DFT results

Task: estimate the r2SCAN on r2SCAN+rVV10 geometries result for the reaction Si-CH3 + HCl → Si-Cl + CH4 of one molecule with one Si-CH3 bond in OSG (SiCOH) with one methyl group per Si atom (modeled as Si22C22O33H66) (single site chosen for a low-energy transition state: bond length 1.85 Å, Si under attack with 2 O and 2 C neighbors, departing C with 3 H and 1 Si neighbors and angles to the bond of 111°, 111° and 113°) (remark: not checked against measurements; the glass is a bond-switching model).
Answer: E(pre-reaction complex) − E(empty glass) − E(free molecule) -0.12 eV